r2SCAN gives lead replacing scandium (site 2 of 2) in Y2Sc2GaN5 (R3m) (1 in 6) a lattice parameter along the a axis of 3.312 angstrom, a unit-cell parameter c of 39.71 angstrom, an avg. dopant–NN distance (6 neighbors) of 2.463 angstrom and a change in average atomic volume of 2.611 %.
SG4 predicts that CaAu6Zn6 (P6/mmm) has a density of states within about 0.4 eV of the Fermi energy of 0.330 states/eV per atom.
HSE06 predicts that the (100) surface of HfFeP (Pnma) (12.4 Å film) (remark: doubtful: it includes the strain energy of another functional's geometry) has a surface energy γ of 2.48 J m-2.
HSE06 predicts that CaPb3Ge2O8 (C2) (remark: doubtful: the cell and its end members may not have kept one structure) has an E_mix (ref. Ca2GeO4 and Pb2GeO4, both Fddd) of -0.037 meV per atom.
HSE06 predicts that a neutral N vacancy (site 2 of 4) in HfZr6N7 (C2/m) (28-atom cell, from the pure elements) (remark: doubtful: it includes the strain energy of another functional's geometry) has a defect formation energy of 3.29 eV.
r2SCAN predicts that InPd4Bi2Sb (Imm2) has a K0 of 104 GPa.
LDA gives beta-NaFeO2-type MgSnN2 (100) (8.9 Å film) an electron affinity of 4.43 eV.
SevenNet-0 (machine-learned potential) gives KNaNb2O6 (P4/mmm) an enthalpy of formation of -2.45 eV/atom.
HSE06 predicts that the (110) surface of Cu2HgGeS2Te2 (Fmm2) (14.5 Å film) (remark: doubtful: the cells may differ in a second way, such as a distortion that only some of them made, so their differences needn't come from the stated change) has a calculated energy gap of 0.73 eV.
HSE06 gives a neutral germanium-on-phosphorus antisite in NaGeP (P3m1) (72-atom cell) a calculated width of the largest electronic gap close to EF of 0.550 eV, a total spin magnetic moment of the cell of 1 μB and a maximum site-projected spin moment of 0.142 μB.
PBEsol predicts that cadmium replacing manganese in MnAuSe4 (P2/m) (25% Cd) has a lattice parameter along the a axis of 4.918 angstrom, a lattice parameter b of 3.728 angstrom, a unit-cell parameter c of 6.994 angstrom, an avg. dopant–NN distance (6 neighbors) of 2.748 angstrom and a change in average atomic volume of 2.992 %.
r²SCAN+rVV10 gives Sr2CoOsO6 (I4/m) a net magnetization of 0.52 μB/atom.
vdW-DF3-opt2 gives a neutral barium-site vacancy (14-fold site) in Ba6Ag5Ga (C2/m) (24-atom cell) (remark: doubtful: the cell, or its vacuum, may be too small for this result) a density of states within about 0.4 eV of the Fermi energy of 0.765 states/eV per atom.
r2SCAN predicts that a neutral nickel-on-gallium antisite (site 2 of 2) in Ir4NiCuGa2 (P4/mmm) (32-atom cell, from the pure elements) (remark: doubtful) has a defect formation energy of 1.61 eV.
HISS predicts that Fr5AuBr4 (100) (I4/mmm) (5.2 Å film) has an IP of 4.79 eV.
LDA gives a neutral tellurium-site vacancy (site 4 of 4) in In5GaTe4Se2 (P3m1) (36-atom cell, from the pure elements) (remark: doubtful: it includes the strain energy of another functional's geometry) a defect formation energy of 1.69 eV.